Calculated properties

| Compound | Space group | Method | Remark | Result |
|---|---|---|---|---|
| Tl2Ti2O7 | #12 | SevenNet-0 (machine-learned potential) | - | Debye temperature from elastic constants 271.1 K |
| Co2TaAl3 | #65 | HISS | - | lowest zone-center optical phonon frequency (negative if imaginary) -45.20 cm^-1 |
| W2VSi2 | #127 | SevenNet-0 (machine-learned potential) | - | shear modulus (VRH average) 43.90 GPa; polycrystalline Young's modulus (Hill) 122.0 GPa; C11 227.7 GPa; C12 144.3 GPa; C13 175.5 GPa; C33 210.3 GPa |
| FrLi3S2 | P-3m1 | BLYP+D4+SOC | - | calculated Eg 2.64 eV |
| YRh2Zn3 | P6/mmm | GGA-PBEsol | - | mean density of states in a window of roughly ±0.2 eV centred on EF 0.582 states/eV per atom; shear modulus (VRH average) 51.34 GPa; polycrystalline Young's modulus (Hill) 136.7 GPa; C11 178.2 GPa; C12 99.31 GPa; C13 105.5 GPa |
| TiV2CN2 | I4mm | r²SCAN+SOC | - | mean density of states in a window of roughly ±0.2 eV centred on EF 0.522 states/eV per atom |
| MgAg2GeTe4 | I-42m | SCAN | - | E_f -0.28 eV per atom |
| TiPtCu2 | P4/mmm | HSE | doubtful: a missing or small moment may come from starting with too little spin, or none | lowest zone-center optical phonon frequency (negative if imaginary) 103.2 cm^-1 |